Calculated properties

- Ga2Al5As2Sb5 (R3m): PBEsol (remark: doubtful: the gap is so narrow that the bands may be inverted) electron band mass 0.07 m0
- CSe2 (P4_2/mnm), at a pressure of 4 GPa: HSE06+D3 (remark: doubtful) harmonic mean of the directional hole effective masses 0.495 m0
- Bi3SbSe2Te4 (Pm): r2SCAN50 theoretical energy gap 2.19 eV
- Y2SiCrO8 (I-4), at a pressure of 6 GPa: r2SCAN mean atomic volume 11.0 Å³ per atom
- ScPdCu3Ni (R3m): LDA D(E) averaged from about 0.2 eV below to about 0.2 eV above EF 0.424 states/eV per atom
- Y5AgSe8 (I-4), +2.25% shear strain between [001] and [100]: HSE06 theoretical direct band gap 2.591 eV, median optical transition energy 5.266 eV
- Ga5AlN3P3 (Cm): PBEsol lattice parameter along the a axis 11.51 Å, lattice parameter b 3.528 Å, cell parameter along the c axis 9.851 Å, theoretical density 4.652 g cm⁻³, mean nearest-neighbour distance 2.071 Å, angle between the a and c axes of the conventional cell 114.3 degrees
- SrCaTi4O10 (P1), (100)-plane biaxial strain: -1%: WC theoretical energy gap 2.95 eV